Crystal & Symmetry & Case & Theory & Remark & Result \\
\hline
tetragonal RbKCdO$_{2}$ & I4mm, #107 & +3% biaxial strain in the (001) plane & HSE06+BSE & - & median ħω of optical transitions 5.804 eV \\
monoclinic InCrGaF$_{6}$ & C2, #5 & - & PBEsol & - & volume per atom 16.5 Å³ per atom \\
monoclinic Cs$_{2}$In$_{3}$I$_{2}$Br$_{3}$ & C2/m, #12 & - & HSE06 & - & heat of formation -1.13 eV per atom \\
trigonal UBi$_{2}$O$_{6}$ & P$\bar{3}$m1, #164 & - & PBEsol & without LO-TO splitting & top zone-centre optical mode 632 cm^-1 \\